DFT results

According to PBE0-D3(BJ) on r²SCAN+rVV10 geometries, the reaction B-O + HCl → B-Cl + H-O of one molecule with one B-O bond in BPSG (Si28B6P4O75 model, Si:B:P = 14:3:2) (at one 1.37 Å bond picked for a low transition state, with the attacked B bonded to 3 O, and the leaving O to 1 B and 1 Si at an angle of 127° to the bond) (remark: barely checked against measurements; the glass is a bond-switching model; probably about 0.2 eV too low, to judge by coupled cluster on molecules; the attacked bond doesn't fully break) has a barrier height ΔE‡ relative to the infinitely separated molecule and glass of 0.78 eV and an energy barrier relative to the most stable pre-reaction complex at the bond of 0.98 eV. According to LAK on r²SCAN geometries, an O atom (bonded to 1 In and 2 Ga; 3.56 Å from the defect) at interstitial H (charge -1; as H on metal; nearest metals Ga at 1.6 Å, Ga at 2.9 Å, Ga at 3.1 Å, In at 3.2 Å and In at 3.2 Å) in amorphous multicomponent oxide with In, Ga and Zn cations in a mole ratio of 1:4:1 (remark: such values missed their lab check; a learned potential made the glass; usually not the lowest form at this charge; includes a lasting rearrangement of the glass) has a C_Q (e²qQ/h) of ¹⁷O of 4.11 MHz. At the transition-state theory on r²SCAN+rVV10 level, the reaction Si-Si + HCl → Si-Cl + H-Si of one molecule with one Si-Si bond in hydrogenated amorphous silicon carbide (SiC:H) with 42% H (modelled as Si40C44H60) (at one 2.49 Å bond picked for a low product, with the attacked Si bonded to 1 H, 2 C and 1 Si, and the leaving Si to 3 C and 1 Si at angles of 98°, 107° and 135° to the bond) (remark: not checked against measurements; the glass is a bond-switching model; may be several orders of magnitude too high; the highest of 3 saddles; no tunnelling or back reaction) shows a log₁₀ k (k in s⁻¹, from the reactant complex, 25 °C) of -17.8 and a log10 per-bond rate (s⁻¹, equilibrated with 1 bar of gas, 25 °C) of -31.0. According to r2SCAN, oxygen interstitial defect in amorphous In-Ga-Zn oxide of metal composition In:Ga:Zn = 10:1:1 (at a site where it rests at charge 0 as a peroxide ion, with O bonded to In at 2.18 Å, In at 2.26 Å, and O bonded to In at 2.16 Å, In at 2.22 Å) (remark: a learned potential made the glass; not checked against measurements, and a related check on crystals missed; a single hole may be bound too weakly; one site in one model) has an effective correlation energy U_eff of -0.19 eV. At the ωB97M-V//ωB97X-D3(BJ) level, gaseous FeH2(CO)4 (name: tetracarbonyldihydridoiron) shows a multiplicity of the electronic ground state of 1. At the r²SCAN+rVV10//rev-vdW-DF2 level, the dissociation of SiI2N(C(CH3)(NCH3))(CH3)* into Me-amd* and SiI2* on Ru/Si-terminated RuSi(110) (CsCl structure) (Me-amd: N,N'-dimethylacetamidinate) (remark: not checked against measurements) shows an energy of reaction with all species adsorbed separately of 0.39 eV. At the r2SCAN level, interstitial Ti in ferroelectric LiNbO3 (space group R3c) (remark: this charge state isn't settled) shows a minimum Ti–O interatomic distance in charge state +3 of 1.93 Å and a minimum Ti–O interatomic distance in charge state +2 of 1.99 Å. At the transition-state theory on r²SCAN+rVV10 level, the reaction MoCl5 → MoCl4* + Cl* at a full inhibitor layer of (dimethylamino)trimethylsilane (bound by SiMe3(NMe2) + H* → SiC3H9* + C2H7N; 3.0 per nm²), less one molecule per cell, on hydroxylated monoclinic ZrO2(-111), with 4.5 bridging OH per nm² (1.33 nm² cell, gas at 10 Pa) (remark: not checked against measurements; other bonds change too; the product can fall back, so it assumes a further step that takes 1 s; with estimated vibrations) shows a log10(net TOF / s⁻¹) at 250 °C, without competing reactions of -0.6, a log10(net TOF / s⁻¹) at 400 °C, without competing reactions of -0.7 and a log10(net TOF / s⁻¹) at 550 °C, without competing reactions of -2.9. According to r²SCAN+rVV10, Ba-substituted m-phase ZrO2 (P21/c) with a Ba cation fraction of 3.12% and a compensating O-vacancy fraction of 1.56% (stress-free, one quasi-random Zr31BaO63 cell) has an average clamped static dielectric constant of 20.1, a lowest principal static dielectric constant at constant strain of 16.6, a middle eigenvalue of the static dielectric tensor at fixed strain of 21.5 and a largest principal static dielectric constant at fixed strain of 22.3. At the PBE0-D3(BJ)//ωB97X-D3(BJ) level, the polar dissociation of an isolated AgCl(NH3) molecule to AgCl⁻ and NH3⁺ by electron impact (remark: not checked against measurements) shows a thermodynamic threshold (T = 0 K) of 9.73 eV. At the PBEsol on r²SCAN geometries level, an added Ge atom in a-W2N (relaxed from the largest voids, mean over sites) (remark: the same calculation in r2SCAN missed its lab check; a learned potential made the glass; the glass settled further at some sites; single hops understate the barrier to diffusion) shows a smallest single-jump activation barrier of 1.92 eV and a solution energy at the transition state of the lowest-barrier hop (bulk Ge reference) of 2.19 eV. According to harmonic transition-state theory on RPBE//rev-vdW-DF2, the elementary step BCl2* + * → BCl* + Cl* on Mo(111) has a lg(k_fwd/s⁻¹) at 200 °C of 11.4, a lg(k_fwd/s⁻¹) at 300 °C of 11.6, a lg(k_fwd/s⁻¹) at 400 °C of 11.8 and a 300 °C reverse rate constant per site at unit coverages, log10(k/s⁻¹) of 0.1.